DFT results

ωB97M-V/SMD//B3LYP-D4 with no outer waters gives the reaction [Ce(H₂O)₈]³⁺ + C₂H₆O₇P₂²⁻ ⇌ [Ce(C₂H₆O₇P₂)(H₂O)₆]⁺ + 2 H₂O in aqueous solution (ligand, in any protonation state: 1-hydroxyethane-1,1-diphosphonate) (remark: this method missed its lab check; the method's mean absolute error on like measurements is 9.3 log units) a log10 of the binding constant at 25 °C of 15.4 and a standard Gibbs energy of reaction at 25 °C of -87.7 kJ/mol.
RPBE on rescaled r²SCAN geometries predicts that a self-supporting film (orientation (110), thickness 0.85 nm) of AlOs (space group Pm3̄m) (4-layer slab) has a density of states at the Fermi level of 0.853 states/(eV atom).
r²SCAN on HSE06 geometries gives Rhᵢ in α-Al₂O₃ (charge +1, spin 1, about S6 symmetry, nucleus: Al with 6 O at 1.83 to 2.06 Å, 2.84 Å from the atom with the most spin, mean of 6 alike) a quadrupole coupling eQVzz/h of ²⁷Al of 1.96 MHz and a net spin on the atom (in its Voronoi cell) of -0.003 electrons.
DFT (PBEsol) predicts that Bi_3 on hydroxylated m-HfO₂(1̄11) (2.3 terminal and 2.3 bridging OH groups per nm²) (lowest-energy isomer identified, without surface reaction) (remark: the same calculation in r2SCAN+rVV10 missed its lab check) has a binding energy per atom against isolated adatoms (positive if bound) of 1.42 eV, an energy to detach one atom as an isolated adatom of 1.86 eV and a binding energy per atom against free atoms (positive if bound) of 2.14 eV.
BEEF-vdW on rescaled rev-vdW-DF2 geometries gives subsurface interstitial B under the TiN(100) surface (1.4 B atoms/nm², most stable site up to 2.15 Å deep) (remark: the same calculation in rev-vdW-DF2 missed its lab check on pure metals) an absorption energy (B taken from gaseous BH3 minus 3/2 H2, negative if exothermic) of 2.88 eV and an energy relative to B on the surface of 2.02 eV.
HSE06 on r²SCAN geometries gives an O atom (neighbours Zn at 1.88 Å (which has 3 O), Zn at 1.90 Å (4 O), Zn at 1.92 Å (4 O); 3.35 Å from the defect) at an O vacancy (charge 0; the missing O was bonded to 4 Zn; nearest metals Zn at 1.6 Å, Zn at 1.7 Å, Zn at 1.8 Å, Zn at 2.0 Å and Zn at 3.4 Å) in a-In-Zn-O (cation ratio In:Zn = 1:5) (remark: such values missed their lab check; a learned potential made the glass) a quadrupole coupling C_Q of ¹⁷O of 4.41 MHz and a field-gradient asymmetry η of 0.23.
r2SCAN meta-GGA gives Ag on Al's site in GaAl7N8 (space group Cm) (an ordered alloy, on the 2a site with 4 N neighbours at a mean 1.90 Å) (remark: the spin is unsure) a unpaired electrons (charge +1) of 3, a unpaired electrons (charge 0) of 2, a unpaired electrons (charge -1) of 1, a unpaired electrons (charge -2) of 0.0, a local moment on the Ag atom (charge +1, in its PAW sphere) of 0.56 μB and a local moment on the Ag atom (charge 0, in its PAW sphere) of 0.45 μB.
ωB97X-D3(BJ) gives the transition state for the insertion reaction SiCl₄ + SiHCl → SiHCl₂SiCl₃ in the gas phase (along the singlet reaction coordinate) a Si-Cl distance (breaking bond) of 2.13 Å, a Si-Cl Mayer bond order (breaking bond) of 0.92, a Si-Si distance (forming bond) of 2.67 Å, a Si-Si Mayer bond order (forming bond) of 0.49, a Si-Cl distance (forming bond) of 2.49 Å and a Si-Cl Mayer bond order (forming bond) of 0.46.